Calculated properties

When TiHfSi4 in Amm2, orthorhombic is calculated with PET-OMAD-S (machine-learned potential), the lowest zone-centre optic mode frequency (negative when imaginary) is 152.1 cm^-1.
We ran PBE+D3(BJ) on MoNbSe4 in Cm, monoclinic and found that its formation energy is -0.77 eV/atom.
When TiHf2Si3O12 in P2, monoclinic is calculated with DFT (PBE) (remark: doubtful: it includes the strain energy of another functional's geometry), the ΔH_mix relative to TiSiO4 (P2) and HfSiO4 (P2) is -7.788 meV per atom.
When I substituting for Te (site 4 of 4) in MoSTe in P3m1 (8.33% I) is calculated with PBE+D3(BJ), the lattice parameter a is 3.316 Å, the cell length c is 25.82 Å, the average of the 3 shortest interatomic distances from the doping site is 2.739 Å and the ΔV_atom/V_atom is 0.153 %.
We ran PBE+D3(BJ) on a free-standing 2D crystal of MoWS4 in Cm, monoclinic (1 layer) and found that its cleavage energy Ecl is 0.54 J/m^2.
When the (110) surface of InSn in P4/mmm (11.7 Å film) is calculated with WC, the N(E) within ~0.2 eV of EF is 0.519 states/eV per atom.
We ran DFT (PBE) on Al2GaAsSb2 in P3m1, trigonal and found that its volume is 27.9 Å³ per atom.
When neutral interstitial C (C_i) in WTi7C4 in R3m, rhombohedral (24-atom cell) is calculated with SCAN, the N(E) within ~0.4 eV of EF is 0.469 states/eV per atom.
We ran DFT (PBE) on a neutral Sc vacancy (V_Sc) in AlScCS in Pmm2, orthorhombic (32-atom cell) and found that its largest displacement of a host atom is 0.428 Å.
We ran DFT (PBE) on a neutral Rb vacancy (V_Rb) in RbCsTeBr6 in F-43m, cubic (36-atom cell) and found that its total magnetic moment per cell is 0.994 Bohr magnetons and its highest spin magnetic moment among all atomic sites is 0.029 Bohr magnetons.
When a CdPbTe2(11-20) slab in R-3m, rhombohedral (8.8 Å film) is calculated with DFT (PBEsol), the electron affinity is 4.24 eV.
When a BiBe2I(11-20) slab in P3m1, trigonal (8.2 Å film) is calculated with r2SCAN meta-GGA (remark: doubtful: the cells may differ in a second way, such as a distortion that only some of them made, so their differences needn't come from the stated change), the electron affinity is 3.60 eV.